Within TASK on r2SCAN+rVV10 geometries, Mo-site-doped 2H-MoSe2 (P63/mmc) with an atomic ratio Sn/(Mo + Sn) of 4.17% (6.7×10²⁰ cm⁻³) (bulk layered crystal, periodic array of neutral dopants, at the undoped r2SCAN+rVV10 lattice, no spin-orbit coupling) (remark: not checked against measurements) is found to have a tin character of the conduction band edge of 1.5 % and a difference in conduction band edge energy between spin channels (minority minus majority) of 0.137 eV.